Calculated properties

Formula & Space group & Case & Method & Result \\
\hline
Ni4Co3IrGe4 & P3m1 & - & rMS-RPBEl & theoretical band gap 0.00 eV \\
CoNiZrHf & F-43m & - & MACE-MPA-0 (machine-learned potential) & G_VRH 36.02 GPa; Hill-averaged Young's modulus 99.40 GPa; elastic stiffness constant C11 190.3 GPa; elastic stiffness constant C12 111.7 GPa; elastic stiffness constant C44 33.98 GPa; Poisson's ratio (Voigt–Reuss–Hill average) 0.380 \\
ScHf3C2S2 & P3m1 & - & PBEsol & formation enthalpy -1.46 eV/atom \\
orthorhombic WB & - & uniaxial strain ∥ [010]: -1.6% & r2SCAN & first-shell W bond distance (max.) 2.437 angstrom; average Poisson strain 0.518 % \\